Computed values

Ge$_{3}$Si$_{3}$TaW$_{2}$ (space group I4mm, No. 107) by MS2 (remark: doubtful: it includes the strain energy of another functional's geometry) => formation energy -0.16 eV per atom
dimanganese antimonide (space group P4/nmm, No. 129) by PBEsol (remark: not the ground state; doubtful) => spin polarisation near the Fermi level -11.15 %
CsCuO$_{2}$ (space group Cmcm, No. 63) by PBEsol (remark: doubtful) => mean electronic relative permittivity 4.043, long-wavelength refractive index (mean over directions) 2.011
Cu$_{2}$TiZr (space group Pmma, No. 51) by PBE => density of states at the Fermi level 1.049 states/eV per atom